First-principles data

r²SCAN gives one impact of a neutral 50 eV Ar atom on clean Si0.5Ge0.5(100)-p(2×2) surface with buckled dimers (incident at 55° from the normal, on a line that passes 0.66 Å from Si 3.0 Å below the top and 1.91 Å from Si 1.8 Å below the top, slab at 0 K) (remark: not checked against measurements; not converged with the k-mesh; one trajectory, not a mean) a net energy change of the relaxed slab plus any departed species at rest, relative to the pristine slab and the free projectile of 8.15 eV.

RPBE on r²SCAN geometries predicts that one impact of a neutral 50 eV Ar atom on Br-terminated Si(100)-(2×1) (one Br per dimer atom) (impinging along the normal, aimed 0.1 Å from the highest Si, with the line 0.77 Å from an Br atom 2.1 Å over the top and 0.10 Å from an Si atom in the top level, surface at 0 K) (remark: not checked against measurements; not converged with the k-mesh; one trajectory, not a mean) has a net energy change of the relaxed slab plus any departed species at rest, relative to the pristine slab and the free projectile of 12.34 eV.

r²SCAN gives one impact of a neutral 50 eV Ar atom on unpassivated a-Al2O3 (incidence angle 0° from the normal, aimed 0.1 Å from the highest Al, line passing an Al (0.5 Å below the top) at 0.10 Å and an O (at the top) at 1.69 Å, 0 K) (remark: not checked against measurements; one trajectory, not a mean; a learned potential made the glass; too near zero to tell its sign) a net energy change of the relaxed slab plus any departed species at rest, relative to the pristine slab and the free projectile of 0.08 eV.

RPBE on r²SCAN geometries gives one impact of a neutral 50 eV Ar atom on α-cristobalite SiO2(101) bearing 4.9 single silanols per nm² plus 2.5 added HCl per nm² (incident along the normal, on a line that passes 1.64 Å from O 0.3 Å below the top and 1.97 Å from H at the top, slab at 0 K) (remark: not checked against measurements; a longer run might end differently; one trajectory, not a mean) a post-impact energy change, relaxed slab holding the Ar plus departed species at rest, referenced to the pristine slab plus free projectile of 11.39 eV.